Calculated properties

Crystal	Space group	Case	Method	Remark	Result
NaTl	Cmcm	r2SCAN-relaxed structure, c < b < a	r2SCAN meta-GGA	-	G/A (ballistic) across (001) 0.505 ×10¹⁵ S/m²; G/A (ballistic) across (100) 0.255 ×10¹⁵ S/m²; G/A (ballistic) across (010) 0.525 ×10¹⁵ S/m²; G/A (ballistic) across (110) 0.455 ×10¹⁵ S/m²; G/A (ballistic) across (101) 0.484 ×10¹⁵ S/m²; G/A (ballistic) across (011) 0.497 ×10¹⁵ S/m²
hydrogenated amorphous silicon, with 10% H (modelled as H12Si108)	-	reaction Si-Si + HF → Si-F + H-Si of one molecule with one Si-Si bond, at one 2.49 Å bond picked for a low transition state, with the attacked Si bonded to 4 Si, and the leaving Si to 4 Si at angles of 82°, 111° and 132° to the bond	r2SCAN+rVV10	this method missed its lab check on reaction energies; a learned potential made the glass; some cells of the glass have a lower form	ΔG<sub>r</sub> (T = 25 °C, p<sub>i</sub> = 1 bar for every gas) -1.23 eV; ΔG<sub>r</sub> (T = 400 °C, p<sub>i</sub> = 1 bar for every gas) -0.67 eV; ΔG<sub>r</sub> (T = 900 °C, p<sub>i</sub> = 1 bar for every gas) 0.05 eV
gas-phase dissociation SiCl2(PMe3)⁺ → SiCl(PMe3) + Cl⁺	-	-	ωB97M-V//ωB97X-D3(BJ)	not checked against measurements	reaction energy for dissociation at 0 K 10.15 eV
diamond-cubic Ge	Fd-3m	Au on Ge's site, net spin 1 μB at charge 0 and 0 μB at charge -1	HSE06 hybrid DFT	the spin is unsure; from an extrapolated curve; such barriers missed their lab check, and real ones can be far lower	classical thermal barrier for electron capture from the 1D configuration-coordinate model, starting charge state 0 0.38 eV
the gas-phase dissociative ionization e⁻ + POF3 → POF2 + F⁺ + 2 e⁻	-	-	PBE0-D3(BJ)//ωB97X-D3(BJ)	not checked against measurements	thermochemical threshold E<sub>th</sub>(0 K) 23.27 eV
GaMe3 adsorbed on hydroxylated monoclinic HfO2(001), with 7.6 bridging OH per nm²	-	associative (non-dissociative) adsorption at 0.95 nm⁻²	HSE06-D3//r2SCAN+rVV10	not checked against measurements	E<sub>slab</sub>+ads − E<sub>slab</sub> − E<sub>ads</sub>,free -1.24 eV
wurtzite-structure GaN	-	(0001) epitaxial film, in-plane biaxial strain +2%	HSE06 on r2SCAN+rVV10 geometries	this method missed its lab check	calculated band gap 3.0 eV
a free-standing (001) film of 8 cation layers cut from monoclinic (P21/c) ZrO2	-	with 2 H2O taken up on each face per 27 Å² cell	r2SCAN+rVV10	not checked against measurements	mean bond length in cation plane 1 from each surface, averaged over both sides 2.148 Å; mean bond length in cation plane 2 from each surface, averaged over both sides 2.141 Å; mean bond length in cation plane 3 from each surface, averaged over both sides 2.142 Å; mean bond length in cation plane 4 from each surface, averaged over both sides 2.142 Å
α-cristobalite SiO2(101) with 4.9 single silanols per nm²	-	reaction O-SiHCl2* + NH2 → O-SiCl2* + NH3 (hydrogen abstraction by a radical; following O-H* + SiHCl3 → O-SiHCl2* + HCl; the grafted Si is bonded to one O of the surface), 1.63 nm² cell	transition-state theory on HSE06-D3(BJ)//r2SCAN+rVV10 with a ωB97M-V cluster correction	not checked against measurements; depends by tenths of an eV on whether the radical is hydrogen-bonded; depends on whether the radical takes a hydrogen bond	log_10 r for barrier crossing from the gas phase (r in s⁻¹ per unoccupied site, p = 1 Torr, T = 100 °C) 0.8; log_10 r for barrier crossing from the gas phase (r in s⁻¹ per unoccupied site, p = 1 Torr, T = 200 °C) 1.5; log_10 r for barrier crossing from the gas phase (r in s⁻¹ per unoccupied site, p = 1 Torr, T = 300 °C) 1.9; log_10 r for barrier crossing from the gas phase (r in s⁻¹ per unoccupied site, p = 1 Torr, T = 400 °C) 2.3
a-InGaZnO<sub>4</sub> obtained at a quenching rate of 3 K ps⁻¹	-	O atom (bonded to 2 In and 1 Ga; 3.87 Å from the defect) at an O vacancy holding two H (charge 0; as two H on metals; the missing O was bonded to 2 In and 1 Zn; nearest metals In at 2.0 Å, In at 2.1 Å, Zn at 2.2 Å, Ga at 2.9 Å and Zn at 3.3 Å)	r2SCAN meta-GGA	not checked against measurements; a learned potential made the glass; with the core hole its sign may differ	initial-state O 1s binding energy relative to the average for oxygen in the defect-free film -0.22 eV; initial-state O 1s core-level binding energy shift relative to the same atom in the defect-free structure -0.04 eV
Al	Fm-3m	P_Al at the ISF on the (111) plane, bulk site taken as the zero of energy	r2SCAN (VASP)	not checked against measurements	E<sub>seg</sub> (hexagonal stacking, 1.2 Å from the fault midplane) -0.106 eV; relative energy of the site with local cubic stacking at a distance of 3.5 Å from the middle of the fault -0.033 eV; relative energy of the site with local cubic stacking at a distance of 5.8 Å from the middle of the fault -0.028 eV; relative energy of the site with local cubic stacking at a distance of 10.4 Å from the middle of the fault 0.011 eV
the gas-phase ion-pair formation e⁻ + SiF(NMe2)3 → SiF(NMe2)2⁺ + NMe2⁻ + e⁻	-	-	PBE0-D3(BJ)//ωB97X-D3(BJ)	not checked against measurements	thermochemical threshold E<sub>th</sub>(0 K) 9.65 eV
the gas-phase dissociative ionization e⁻ + C6H5Br → Ph⁺ + Br + 2 e⁻	-	parent molecule: bromobenzene	PBE0-D3(BJ)//ωB97X-D3(BJ)	-	thermochemical threshold E<sub>th</sub>(0 K) 11.73 eV
4H-SiC	-	Co<sub>Si</sub> center, 4H polytype, charge -2, spin 3/2, on the hexagonal site of Si, about C3v symmetry, nucleus: C with 4 Si at 1.87 to 1.90 Å, 4.77 Å from the atom with the most spin, mean of 9 alike	r2SCAN on HSE06 geometries	in a test radical the isotropic part was over 25% off the all-electron value	carbon-13 contact hyperfine coupling 3.26 MHz; ¹³C anisotropic hyperfine parameter b (A∥ = a + 2b) 0.52 MHz
bare Mo(110)	-	Cl atom (bonded to 3 Mo of the surface; one of 3 alike) of reacted InCl3 (split into In (on Mo) and 3 × Cl (on Mo)), coverage 0.89 per nm²	r2SCAN+rVV10	other products may be lower	length of the shortest bond from chlorine to surface molybdenum 2.50 Å; longest Cl–Mo bond length to the surface 2.62 Å; z coordinate relative to the highest non-hydrogen atom of the slab without adsorbate 1.9 Å
amorphous Ga<sub>2</sub>O<sub>3</sub>	-	O atom (neighbours Ga at 1.84 Å (which has 3 O), Ga at 1.88 Å (5 O), Ga at 1.98 Å (3 O); 2.39 Å from the defect) at an O vacancy holding one H (charge 0; as H on metal; the missing O was bonded to 3 Ga; nearest metals Ga at 2.2 Å, Ga at 2.4 Å, Ga at 2.6 Å, Ga at 3.1 Å and Ga at 3.3 Å)	r2SCAN meta-GGA	not checked against measurements; a learned potential made the glass; this form is never the stable one in HSE06	¹⁷O Fermi contact term -88.0 MHz; ¹⁷O HFC tensor principal value of least magnitude -77.0 MHz; oxygen-17 principal hyperfine parameter A of intermediate magnitude -78.0 MHz; largest-magnitude ¹⁷O A-tensor principal component -108 MHz